First-principles data

DFT-LDA predicts that BaCaF4 in P4/mmm (+2% biaxial strain in the (001) plane) has a mean electron effective mass of 0.59 m_e.

DFT-LDA gives diamond-cubic Ge a density of states within about 0.2 eV of the Fermi level of 0.016 states/eV per atom, a shear modulus (Hill average) of 50.54 GPa, a Young's modulus (Hill average) of 122.8 GPa, an elastic constant C11 of 121.3 GPa, an elastic constant C12 of 47.09 GPa and an elastic constant C44 of 62.15 GPa. In experiments on Ge (Fd-3m), the shear modulus is 54.6 GPa, the Young's modulus is 132 GPa, the C11 is 129 GPa (single crystal, 300 K), the C12 is 48 GPa (cubic, single crystal, 298 K) and the C44 is 67 GPa (diamond, single crystal).